First-principles data

Formula; Case; Functional; Remark; Result
amorphous SiO2 film surface with an areal OH density of 4.1/nm²; reaction O-H* + TiBr4 → O-TiBr3* + HBr, 1.45 nm² cell, gas at 10 Pa; transition-state theory on optB88-vdW//r²SCAN+rVV10; "r2SCAN+rVV10 missed its lab check on sticking probabilities; a higher saddle may lie on the way; a lower path may exist; one patch of a glass that a learned potential made; the adsorbed and transition states count from slightly different forms of the surface; the slab has a lower form"; "activation energy of the reaction from the adsorbed state, from the local Arrhenius slope at 250 °C 0.43 eV; log10 of the surface reaction rate constant relative to the adsorbed state, k in s⁻¹, T = 250 °C 8.4"
amorphous Al2O3 with 7.2 OH per nm²; "reaction [C4H10O3P]* + Mo(cht)(CO)3 → [C4H10O3P]Mo(cht)(CO)2* + CO (Mo(cht)(CO)3 = tricarbonyl(cycloheptatriene)molybdenum) at a full inhibitor layer of butylphosphonic acid (bound by BuPO3H2 + OH* → PC4H10O3* + H2O; 5.4 per nm²), 1.11 nm² cell, gas at 10 Pa"; transition-state theory on optB88-vdW//r²SCAN+rVV10; "not checked against measurements; a higher saddle may lie on the way; from a constrained structure, not a true saddle; one patch of a glass that a learned potential made; the reference layer relaxed to a lower form; the slab has a lower form; with estimated vibrations"; "activation energy of the reaction from the adsorbed state, from the local Arrhenius slope at 250 °C 2.79 eV; log10 of the surface reaction rate constant relative to the adsorbed state, k in s⁻¹, T = 250 °C -15.0; log10 of the reverse rate constant in s⁻¹ at 250 °C 9.9; decadic logarithm of the reaction probability per incident molecule at 250 °C -24.9"
amorphous Si3N4 with 4.3 NH2 and 4.3 NH per nm²; reaction Mo(cht)(CO)3 → Mo(cht)(CO)2* + CO (Mo(cht)(CO)3 = tricarbonyl(cycloheptatriene)molybdenum), 1.16 nm² cell, gas at 10 Pa; transition-state theory on HSE06-D3(BJ)//r²SCAN+rVV10; "r2SCAN+rVV10 missed its lab check on sticking probabilities; its edge-sharing tetrahedra may be unusually reactive; one patch of a glass that a learned potential made; the slab has a lower form"; "activation energy of the reaction from the adsorbed state, from the local Arrhenius slope at 250 °C 1.50 eV; log10 of the surface reaction rate constant relative to the adsorbed state, k in s⁻¹, T = 250 °C -2.3; log10 of the reverse rate constant in s⁻¹ at 250 °C 4.1; decadic logarithm of the reaction probability per incident molecule at 250 °C -11.2"
bare W(110); "reaction Hf(NEtMe)4 → C12H31HfN4* + H* (by C-H scission; Hf(NEtMe)4 = tetrakis(ethylmethylamido)hafnium) at a full inhibitor layer of 3-hexyne (bound by hexyne → C6H9* + ½ H2; 3.4 per nm²), 1.48 nm² cell, gas at 10 Pa"; transition-state theory on optB88-vdW//r²SCAN+rVV10; "not checked against measurements; with estimated vibrations"; "activation energy of the reaction from the adsorbed state, from the local Arrhenius slope at 250 °C 2.01 eV; log10 of the surface reaction rate constant relative to the adsorbed state, k in s⁻¹, T = 250 °C -10.0; log10 of the reverse rate constant in s⁻¹ at 250 °C 5.4; decadic logarithm of the reaction probability per incident molecule at 250 °C -21.3"
Ru (0001), bare; "reaction HfCl4 → HfCl3* + Cl* at a full inhibitor layer of aniline (bound by aniline → C6H6N* + ½ H2; 1.9 per nm²), less one molecule per cell,, 1.57 nm² cell, gas at 10 Pa"; transition-state theory on rev-vdW-DF2//r²SCAN+rVV10; "not checked against measurements; with estimated vibrations"; "activation energy of the reaction from the adsorbed state, from the local Arrhenius slope at 250 °C 0.63 eV; log10 of the surface reaction rate constant relative to the adsorbed state, k in s⁻¹, T = 250 °C 7.0; log10 of the reverse rate constant in s⁻¹ at 250 °C 11.1; log10 of the gross forward rate per site in s⁻¹ at 250 °C, not corrected for the reverse reaction 4.1"
clean TiN (100) facet; "reaction Ru(PhEt)(Et-chd) → Ru(PhEt)* + Et-chd* (Ru(PhEt)(Et-chd) = (1-ethyl-1,4-cyclohexadiene)(ethylbenzene)ruthenium) at a full inhibitor layer of acetic acid (bound by AcOH → C2H3O2* + ½ H2; 5.6 per nm²), 1.78 nm² cell, gas at 10 Pa"; transition-state theory on optB88-vdW//r²SCAN+rVV10; "not checked against measurements; a structure isn't fully relaxed; from a constrained structure, not a true saddle; its electronic state is in doubt; with estimated vibrations"; "activation energy of the reaction from the adsorbed state, from the local Arrhenius slope at 250 °C 4.76 eV; log10 of the surface reaction rate constant relative to the adsorbed state, k in s⁻¹, T = 250 °C -31.9"
amorphous HfO2 with 6.7 OH per nm²; "reaction [C2H5O]* + Ru(EtCp)2 → EtCp* + [C2H5O]Ru(EtCp) (Ru(EtCp)2 = bis(ethylcyclopentadienyl)ruthenium) at a full inhibitor layer of ethanol (bound by EtOH + OH* → C2H5O* + H2O; 5.9 per nm²), 1.19 nm² cell, gas at 10 Pa"; transition-state theory on optB88-vdW//r²SCAN+rVV10; "not checked against measurements; an inhibitor lifts off the surface, over an unknown barrier; from a constrained structure, not a true saddle; one patch of a glass that a learned potential made; with estimated vibrations"; "activation energy of the reaction from the adsorbed state, from the local Arrhenius slope at 250 °C 4.80 eV; log10 of the surface reaction rate constant relative to the adsorbed state, k in s⁻¹, T = 250 °C -33.7; decadic logarithm of the reaction probability per incident molecule at 250 °C -42.8"